First-principles data

CdSnO2 [P4mm] by PBEsol → volume 17 Å^3/atom
VCl$_2$I$_2$ [Cmmm, No. 65] by r²SCAN+D3(BJ) → E$_{form}$ -1.1 eV per atom
Sc$_2$InAlN$_4$ [P4/mmm, No. 123] by PBEsol0 → theoretical minimum direct band gap 2.623 eV
HgTe [P3221], +0.75% biaxial strain in the (0001) plane by PET-MAD-S 1.6 (machine-learned potential) → lowest zone-center optical phonon frequency (negative if imaginary) 21.93 cm^-1
TlAs [Pm$\bar{3}$m, No. 221] by PBEsol+SOC → DOS within ~0.2 eV of E$_F$ 0.607 states/eV per atom
CaPbTi$_2$O$_6$ [P4/mmm, No. 123], P = 4 GPa by MACE-MPA-0 (machine-learned potential) → volume 12 Å^3/atom
PtSe2, sheet, +2.4% biaxial strain in its plane by r²SCAN → elastic strain energy 13.89 meV atom⁻¹, avg. in-plane σ$_{2D}$ (tension > 0) 2.305 N/m
WMo$_3$S$_8$ [Imm2, No. 44], (010)-plane biaxial strain: +1.6% by PBE+D3(BJ) → volume 18 Å^3/atom
Mo3 Re1 S8 [P6̄m2], pressurized to 0.5 GPa by PBE+D3(BJ) → DOS within ~0.4 eV of E$_F$ 0.255 states/eV per atom
SbAlPAs [R3m, No. 160] by LDA → density ρ 4.059 g/cm^3, average distance from each atom to its closest neighbor 2.462 Å, length of lattice vector a 3.871 Å, c 24.07 Å, average Sb-site bond length (4 nearest neighbors) 2.865 Å
La$_2$YLuO$_6$ [P3m1, No. 156], P3m1 atomic arrangement with 10% mixed pairs by HSE06@PBE (remark: doubtful) → theoretical E$_g$ 5.7 eV
Ni$_3$AuGe$_6$ [R$\bar{3}$m, No. 166] by PBE → E$_{form}$ -0.2 eV per atom
Fe2BSb [P21], +2.25% biaxial strain in the (001) plane by PBE → maximum first-shell bond length around iron 2.219 Å, strain along the (001) plane normal -2.258 %
V$_2$Se$_5$ [Pbam, No. 55], P = 3 GPa by PET-OMat-S (machine-learned potential) → volume 22 Å^3/atom
fluorite titanium dioxide [Fm$\bar{3}$m, No. 225] by AM05 (remark: doubtful: the pseudopotential, basis or grid may have caused an error) → CBM effective mass 0.54 m0; vs expt.: TiO2 (anatase, I41/amd): electron mass 1 m_e (smallest effective mass, slightly oxygen-deficient)
InAuO [P4/mmm, No. 123] by SevenNet-l3i5 (machine-learned potential) (remark: without LO-TO splitting) → top zone-centre optical mode 188 cm^-1
SrCaCu$_2$Se$_4$ [P4/mmm, No. 123] by MACE-MPA-0 (machine-learned potential) → volume 24 Å^3/atom
In$_3$GaAs$_4$ [P$\bar{4}$3m, No. 215] by PBEsol → E$_{form}$ -0.2 eV per atom
CdHg$_2$Zn$_3$S$_6$ [Cm, No. 8] by PBE+D3 → volume 22 Å^3/atom
BaHgAsF [P4/nmm, No. 129] by LDA → volume 22 Å^3/atom
InVC$_2$ [P3m1, No. 156], uniaxial strain ∥ [0001]: +2% by r²SCAN (remark: doubtful) → DOS within ~0.2 eV of E$_F$ 0.331 states/eV per atom
VTiCN [R3m], -1.2% uniaxial strain along [0001] by WC → DOS within ~0.2 eV of E$_F$ 0.432 states/eV per atom, mean magnitude of the group velocity on the Fermi surface 4.261 10⁵ m/s
Fe$_9$CoPtPd [Pm, No. 6], uniaxial strain ∥ [001]: +1.6% by PBEsol → length of lattice vector a 4.999 Å, b-axis lattice constant 3.987 Å, c 7.259 Å, density ρ 9.924 g/cm^3, average distance from each atom to its closest neighbor 2.458 Å, shortest Pd–neighbor distance in the first coordination shell 2.470 Å
InGaN$_2$ [P3m1, No. 156], uniaxial strain ∥ [0001]: -1% by GFN1-xTB (tight binding) → volume 15 Å^3/atom